First-principles data

r2SCAN run on BiScO3 [R3c, rhombohedral] finished: spontaneous polarisation = 108 μC/cm2, upper bound on the polarization switching barrier = 86.2 meV per atom, polar well depth ΔE per atom (upper bound) = 86.2 meV per atom, upper limit of the intrinsic coercive field = 13.8 MV/cm, energy of the nonpolar reference structure relative to the polar phase = 86.2 meV per atom
r2SCAN run on La2AgInS5 [Cmc21] (remark: signs depend on the cell's orientation) finished: second-order non-linear optical coefficient d31 = 8.48 pm/V, second-order non-linear optical coefficient d32 = -3.33 pm/V, second-order non-linear optical coefficient d33 = -1.07 pm/V
r2SCAN run on Ta2Pt3S8 [Pbam, orthorhombic] finished: wavenumber shift per unit pressure of the highest-lying mode = 8.2 cm-1/GPa, γi of the highest-frequency mode = 0.59, smallest Gruneisen parameter of phonon modes at 50 cm-1 and above = -0.01, modulus of volume elasticity = 29 GPa
r2SCAN + SOC run on SnO [Cmce, orthorhombic] finished: intrinsic Seebeck coefficient at 900 K = -503 uV/K
r2SCAN run on Cu2MgSiSe4 [Pmn21] finished: square root of the a-axis mean-square displacement of Si at 298 K = 0.094 Å, b-axis RMS displacement of Si at 298 K = 0.093 Å, rms displacement of Si along c at 298 K = 0.091 Å, square root of the a-axis mean-square displacement of Se at 298 K = 0.103 Å, b-axis RMS displacement of Se at 298 K = 0.103 Å, rms displacement of Se along c at 298 K = 0.099 Å
r2SCAN run on Rb4B9S9 [P-1] (remark: without LO-TO splitting) finished: ω_max(Γ) = 1017 cm⁻¹
r2SCAN run on Mg3SeS2 [Cc], at 600 K finished: 50% thermal conductivity accumulation frequency = 54 cm⁻¹, 90% thermal conductivity accumulation frequency = 146 cm⁻¹
r2SCAN run on CoCr2SeS3 [Imm2, orthorhombic] finished: F_vib(50 K) = 43 meV per atom, F_vib(100 K) = 41 meV per atom, F_vib(200 K) = 29 meV per atom, F_vib(298 K) = 7 meV per atom, F_vib(600 K) = -101 meV per atom, F_vib(1000 K) = -303 meV per atom
r2SCAN + SOC run on LiDyGe [P-62m, hexagonal], electrons as charge carriers (remark: The undoped crystal's own electrons and holes change the coefficient by 10 μV/K or more up to 10¹⁹ per cm³ at 300 K, up to 10²⁰ at 600 K and up to 10²⁰ at 900 K, and the second set's often at heavier doping and lower temperature too. Those values hang on the overlap, and on giving electrons and holes the same relaxation time. r2SCAN can close a real gap. In the DFT code and without spin-orbit coupling, HSE06 gives these bands no gap) finished: Seebeck coefficient at 600 K and a carrier concentration of 1e+18 cm⁻³ = -36 uV/K, Seebeck coefficient at 600 K and a carrier concentration of 1e+19 cm⁻³ = -39 uV/K, Seebeck coefficient at 600 K and a carrier concentration of 1e+20 cm⁻³ = -61 uV/K, Seebeck coefficient at 600 K and a carrier concentration of 1e+21 cm⁻³ = -25 uV/K
r2SCAN + SOC run on α-HgI2 [P42/nmc] finished: intrinsic Seebeck coefficient at 600 K = -683 uV/K, intrinsic Seebeck coefficient at 900 K = -502 uV/K
r2SCAN run on YWN3 [Ama2], at 600 K finished: median phonon MFP for thermal transport = 16 nm, thermal-conductivity-weighted median phonon group velocity = 3.0 km s⁻¹, median phonon lifetime (heat-carrying modes) = 4.7 ps
r2SCAN run on RhB [P63/mmc] finished: free-carrier plasma frequency = 4.8 eV, ⟨v_F²⟩^(1/2) = 0.84 ×10⁶ m/s, ħω_ln = 24 meV, α²F(ω)/ω-weighted RMS phonon energy = 37 meV, electron-phonon coupling constant λ times mean square phonon energy = 230 meV², phonon energy ħω where cumulative λ(ω) reaches λ/2 = 22 meV
r2SCAN run on CsBiO2 [C2/c, monoclinic] finished: E_f = -1.45 eV/atom
r2SCAN run on Cu3GaAl2Se6 [C2, monoclinic] finished: largest linear electro-optic coefficient = 2.10 pm/V, maximum electro-optic figure of merit n³r = 45.1 pm/V, maximum n³r/ε with ε along the applied field = 4.63 pm/V
r2SCAN run on BaFeN2 [C2/c] finished: average second-order on-site IFC of Ba atoms = 67 N/m, average second-order on-site IFC of Fe atoms = 373 N/m, average second-order on-site IFC of N atoms = 173 N/m
r2SCAN+U and HSE06 run on ZnFeO(PO4) [Cc, monoclinic] (remark: signs depend on the cell's orientation) finished: d11 = 1.2 pC/N, d12 = -1.5 pC/N, d13 = 4.2 pC/N, d15 = -6.2 pC/N, d24 = 1.9 pC/N, d26 = -1.3 pC/N